Calculated properties

rhombohedral BiSiTe₃ (No. 148); r²SCAN + SOC (remark: The undoped crystal's own electrons and holes change the coefficient by 10 μV/K or more up to 10¹⁹ per cm³ at 600 K and up to 10¹⁹ at 900 K, and the second set's often at heavier doping and lower temperature too. Those values, of which some even have their sign reversed, hang on the gap, and on giving electrons and holes the same relaxation time. r2SCAN usually makes a gap too narrow. HSE06 gives these bands a gap of 0.39 eV); undoped conductivity over relaxation time (a, 300 K): 0.0032 ×10¹⁸ per Ω m s; undoped conductivity over relaxation time (a, 600 K): 0.16 ×10¹⁸ per Ω m s; undoped conductivity over relaxation time (a, 900 K): 0.84 ×10¹⁸ per Ω m s; undoped conductivity over relaxation time (c, 300 K): 0.0012 ×10¹⁸ per Ω m s; undoped conductivity over relaxation time (c, 600 K): 0.059 ×10¹⁸ per Ω m s; undoped conductivity over relaxation time (c, 900 K): 0.32 ×10¹⁸ per Ω m s
trigonal InScAg₂O₄ (No. 164); r²SCAN + SOC (remark: The undoped crystal's own electrons and holes change the coefficient by 10 μV/K or more up to 10¹⁸ per cm³ at 900 K, and the second set's often at heavier doping and lower temperature too. Those values hang on the gap, and on giving electrons and holes the same relaxation time. r2SCAN usually makes a gap too narrow. HSE06 gives these bands a gap of 2.16 eV); undoped conductivity over relaxation time (a, 900 K): 0.0069 ×10¹⁸ per Ω m s; undoped conductivity over relaxation time (c, 900 K): 0.0055 ×10¹⁸ per Ω m s
orthorhombic BrCl (No. 63); r²SCAN + SOC; undoped conductivity over relaxation time (a, 900 K): 2.5e-05 ×10¹⁸ per Ω m s; undoped conductivity over relaxation time (b, 900 K): 5.4e-05 ×10¹⁸ per Ω m s; undoped conductivity over relaxation time (c, 900 K): 0.00017 ×10¹⁸ per Ω m s
rhombohedral GaCdAsS (No. 160); HSE06 + SOC; undoped conductivity over relaxation time (900 K): 0.0011 ×10¹⁸ per Ω m s